Within PBE0, ilmenite NiTiO$_3$ in R$\bar{3}$, #148 (remark: of the electrons alone, at long wavelengths) is found to have a real part of the refractive index of 2.25 and a linear birefringence of 0.148.
Within HSE06 hybrid DFT, rock-salt MgS (remark: of the electrons alone, at long wavelengths) is found to have a real part of the refractive index of 2.23 and a linear birefringence of 0.000. Measurements on it find a refractive index of 2.271 (B1, at 589 nm).
Within HSEsol, LiF (remark: of the electrons alone, at long wavelengths) is found to have a real part of the refractive index of 1.41 and a linear birefringence of 0.000. When it is measured, the refractive index is 1.392 (single crystal, average index).
zinc-blende AlP in F$\bar{4}$3m, #216 (single point on the r2SCAN geometry) was studied in r2SCAN with independent particles and G0W0's gap, at 589 nm, where its real part of the refractive index equals 2.81 and its linear birefringence equals 0.000. Measurements on AlP (F-43m) find a refractive index of 3.03 (near the band gap wavelength).
Within HSE06 hybrid DFT, Ba3NiTa2O9 in P-3m1 (remark: of the electrons alone, at long wavelengths) is found to have a real part of the refractive index of 2.08 and a linear birefringence of 0.0136.
Ag$_6$Mo$_{10}$O$_{33}$ in P$\bar{1}$, #2 was studied in r2SCAN0 (remark: of the electrons alone, at long wavelengths), where its real part of the refractive index equals 2.02 and its linear birefringence equals 0.125.
Within r2SCAN meta-GGA, alpha-BeO (remark: of the electrons alone, at long wavelengths) is found to have a real part of the refractive index of 1.72 and a linear birefringence of 0.0160. In the lab, it shows a refractive index of 1.728 (bromellite, single crystal, birefringent) and a size of the birefringence of 0.015 (bromellite, at 589 nm).
Within r2SCAN+D3, BaNd$_2$Ti$_3$O$_{10}$ in P2$_1$/m, #11 (remark: it relaxed far from the starting structure; of the electrons alone, at long wavelengths) is found to have a real part of the refractive index of 2.21 and a linear birefringence of 0.0852.